DFT results

crystal	symmetry	case	method	remark	result
CoMoN2	P63mc	-	PET-OMat-S (machine-learned potential)	without LO-TO splitting	highest zone-center phonon 751 cm⁻¹
TaB2F8	C2/m	on the lattice of VB2F8	r²SCAN+D3(BJ)	-	mean distance to the nearest neighbour 1.453 Å; mean distance from the Ta site to its 6 nearest neighbours 2.193 Å
pyrochlore Lu2O7Ti2	Fd-3m	+1% biaxial strain in the (001) plane	PBEsol	-	lowest optical phonon at the zone centre (negative if imaginary) -58.15 cm⁻¹; mean electronic relative permittivity 6.099; long-wavelength refractive index (mean over directions) 2.470; birefringence (extraordinary less ordinary index) -0.015
CHfV	Pmn21	-	HSE03	-	density of states within about 0.2 eV of the Fermi level 0.574 states/eV per atom
AuGe2PdSr	F222	-	r²SCAN	-	lattice constant a 6.336 Å; lattice constant b 6.349 Å; lattice constant c 10.24 Å; density 8.647 g/cm³; mean distance to the nearest neighbour 2.737 Å; mean distance from Ge to its 5 nearest neighbours 2.578 Å
K2Li2SeTe	P4mm	-2.4% uniaxial strain along [110]	HISS	without LO-TO splitting	highest zone-center phonon 360 cm⁻¹
SeSnSr2Te3	Ama2	-	HSE06	-	calculated band gap 2.0 eV
Rb2AuAgSe2	C2/m	-	BEEF-vdW	without LO-TO splitting	highest zone-center phonon 234 cm⁻¹
InGa4AlSb6	P3m1	-4.5% uniaxial strain along [11-20]	r²SCAN	without LO-TO splitting	highest zone-center phonon 329 cm⁻¹
O3PtSr	Cmcm	-	mBJ	-	calculated band gap 1.9 eV
MgCd2ZnSO3	Pm	+1.6% uniaxial strain along [010], other dimensions held	HSE06	-	calculated band gap 1.8 eV
Ga2InN4Sc	P2/m	-	HSE06	-	calculated band gap 1.9 eV